Calculated properties

TiGeN2O (Cc), point defect Si_Ge, 1/6 substitution by DD-RSH-CAM => theoretical widest gap in the density of states around EF 5.039 eV, theoretical gap between the highest occupied and lowest unoccupied levels 5.039 eV
FeSnMgF6 (C2), point defect O_i^0, 27 atoms per supercell by PBEsol => net spin magnetic moment per cell 14 μ_B, maximum spin magnetic moment on a single atom 3.823 μ_B
ScPdSi (P-6m2) by r2SCAN => N(E) within ~0.2 eV of EF 0.366 states/eV per atom
AgMg2Ca3 (P4/mmm), point defect In_Mg, 1/8 substitution by r2SCAN+rVV10 => substitution energy -1.07 eV